- Fe2Cr3O12 (P2_1/c, No. 14): HSE (remark: not the ground state) largest atomic spin magnetic moment 4.161 Bohr magnetons
- PtCo3Ga4 (R3), spins alternating (0001) planes: HSE largest atomic spin magnetic moment 1.643 Bohr magnetons